Calculated properties

With r2SCAN, we obtain for H2SiO2 [Im-3] a volume of 12 Å³ per atom. With r2SCAN, we obtain for ordered InSb₀.₅As₀.₅ [P-4m2, #115] a volume of 32 Å³ per atom. With r2SCAN, we obtain for Mo₅GeB₂ [I4/mcm, #140] a volume of 13 Å³ per atom. With PBE, we obtain for Cs₂HfSe₃ [Cmcm, #63] (spin-unpolarized) a volume of 39 Å³ per atom. Calculations on KMn₂CuAs₂ [I4/mmm, #139] with r2SCAN yield a volume of 23 Å³ per atom. Calculations on CuHgSeI [P2₁2₁2₁, #19] with HSE06+D3 yield a volume of 26 Å³ per atom. Calculations on ordered Hf₀.₅Zr₀.₅Os₂ [P-3m1, #164] with r2SCAN yield a volume of 17 Å³ per atom. With r2SCAN, we obtain for CaYPt₂ [P4/mmm, #123] a volume of 21 Å³ per atom.